r2SCAN meta-GGA run on K3Mg2H7 (I4/mmm, No. 139) finished: shear modulus = 23 GPa, Young's modulus = 54 GPa
r2SCAN meta-GGA run on TiFePt2 (I4/mmm, No. 139) finished: shear modulus = 107 GPa, Young's modulus = 277 GPa
r2SCAN meta-GGA run on LiFe4Ni15 (P4/mmm, No. 123) finished: shear modulus = 99 GPa, Young's modulus = 254 GPa
r2SCAN meta-GGA run on SrCu2Sn2 (C2/m) finished: shear modulus = 34 GPa, Young's modulus = 87 GPa
r²SCAN+rVV10 run on gurimite (barium orthovanadate) finished: shear modulus = 38 GPa, Young's modulus = 99 GPa
r²SCAN+U run on orthorhombic thulium manganite finished: shear modulus = 80 GPa, Young's modulus = 209 GPa
r2SCAN meta-GGA run on MgPtBi (F-43m, No. 216) finished: shear modulus = 33 GPa, Young's modulus = 88 GPa
r2SCAN meta-GGA run on BiMg2FeO6 (R3) finished: shear modulus = 83 GPa, Young's modulus = 212 GPa
r2SCAN meta-GGA run on MgPdBe4 (F-43m, No. 216) finished: shear modulus = 128 GPa, Young's modulus = 289 GPa
r2SCAN meta-GGA run on La12Ni6Pb (Im-3, No. 204) finished: shear modulus = 6 GPa, Young's modulus = 17 GPa
r2SCAN meta-GGA run on Ta4Ni2C (Fd-3m, No. 227) finished: shear modulus = 114 GPa, Young's modulus = 297 GPa
r2SCAN meta-GGA run on β1-trinickel silicide finished: shear modulus = 117 GPa, Young's modulus = 302 GPa [observed: Young's modulus 139.3 GPa]
r2SCAN meta-GGA run on ordered MgTe0.75Se0.25 (Pmn21, No. 31) finished: shear modulus = 14 GPa, Young's modulus = 38 GPa
r2SCAN meta-GGA run on YCo2B6 (Immm) finished: shear modulus = 150 GPa, Young's modulus = 373 GPa
r2SCAN meta-GGA run on ordered CdGeAs1.5P0.5 (C2, No. 5) finished: shear modulus = 33 GPa, Young's modulus = 84 GPa
r²SCAN+U run on CaV3O5 (P21/m, No. 11) finished: shear modulus = 90 GPa, Young's modulus = 230 GPa
r2SCAN meta-GGA run on CdVO3 (Pnma, No. 62) finished: shear modulus = 34 GPa, Young's modulus = 92 GPa
r2SCAN meta-GGA run on CaCu2O4 (I41/a, No. 88) finished: shear modulus = 60 GPa, Young's modulus = 156 GPa
r²SCAN+rVV10 run on BaLaF5 (P21/m, No. 11) finished: shear modulus = 30 GPa, Young's modulus = 79 GPa
r²SCAN+rVV10 run on Ge7SiTe8 (Fm-3m) finished: shear modulus = 48 GPa, Young's modulus = 112 GPa
r2SCAN meta-GGA run on Ba4Ga3Si (Pmm2, No. 25) finished: shear modulus = 15.4 GPa, Young's modulus = 38 GPa
DFT (PBEsol) run on GaSnO3 (P-31m, No. 162) finished: shear modulus = 38 GPa, Young's modulus = 100 GPa
DFT (PBEsol) run on SrIr4B4 (P42/n) finished: shear modulus = 88 GPa, Young's modulus = 234 GPa
r²SCAN+U run on Sr2Mn(PO4)(P2O7) (P21/c) finished: shear modulus = 42 GPa, Young's modulus = 104 GPa
r2SCAN meta-GGA run on MgZrO3 (magnesium zirconium trioxide) (R3c, No. 161) finished: shear modulus = 89 GPa, Young's modulus = 226 GPa
r2SCAN meta-GGA run on η-carbide Ti3NiAl2C finished: shear modulus = 116 GPa, Young's modulus = 283 GPa
r2SCAN meta-GGA run on La3Zn2Ge2 (Immm), no spin finished: shear modulus = 33.9 GPa, Young's modulus = 86 GPa
r²SCAN+rVV10 run on CaAs2P (P-1, No. 2) finished: shear modulus = 33 GPa, Young's modulus = 81 GPa
r²SCAN+U+rVV10 run on VO(OH)2 (oxovanadium(IV) hydroxide) (C2/c, No. 15) finished: shear modulus = 49 GPa, Young's modulus = 122 GPa
r²SCAN+rVV10 run on KMgAs (P4/nmm) finished: shear modulus = 20 GPa, Young's modulus = 51 GPa
r2SCAN meta-GGA run on Nb3Mn7FeIn (P3m1, No. 156) finished: shear modulus = 85 GPa, Young's modulus = 198 GPa
r²SCAN+rVV10 run on Cd4MnTe5 (I-4, No. 82) finished: shear modulus = 13 GPa, Young's modulus = 36 GPa